Compound; Symmetry; Case; Method; Remark; Result
Si₄GeSn₃; Pmm2, orthorhombic; -0.8% biaxial strain parallel to (010); GFN1-xTB (tight binding); -; "total energy per atom referenced to zero strain 1.298 meV atom⁻¹; half-trace of the in-plane stress tensor (compression negative) -1.023 GPa"
CaV₂O₆; C2/m, monoclinic; uniaxial [001] strain of -0.5%; DFT (PBEsol); -; "total energy per atom referenced to zero strain 0.020 meV atom⁻¹; uniaxial stress (tension positive) -0.245 GPa"
YScIn₂N₄; R3m, rhombohedral; uniaxial [0001] strain of -2%; DFT (PBEsol); -; "total energy per atom referenced to zero strain 4.806 meV atom⁻¹; uniaxial stress (tension positive) -5.965 GPa"
SnSi₃; Pmmn, orthorhombic; -4.5% [010] uniaxial strain, lateral dimensions fixed; WC; -; "total energy per atom referenced to zero strain 22.94 meV atom⁻¹; uniaxial stress (tension positive) -7.113 GPa"
GaAl₂As₃; P3m1, trigonal; -1% biaxial strain parallel to (101̄0); GFN1-xTB (tight binding); -; "total energy per atom referenced to zero strain 1.579 meV atom⁻¹; half-trace of the in-plane stress tensor (compression negative) -1.140 GPa"
GaAl3N3As; P3m1; -2.4% biaxial strain in the (0001) plane; DFT-LDA; doubtful; total energy per atom referenced to zero strain 11.15 meV atom⁻¹
Al₆PAs₂Sb₃; P3m1, trigonal; +0.75% biaxial strain parallel to (0001); DFT (PBEsol); -; "total energy per atom referenced to zero strain 1.160 meV atom⁻¹; half-trace of the in-plane stress tensor (compression negative) 0.991 GPa"
SrBi₂O₄; C2/m, monoclinic; uniaxial [001] strain of +2%; rVV10; -; "total energy per atom referenced to zero strain 0.633 meV atom⁻¹; uniaxial stress (tension positive) 0.538 GPa"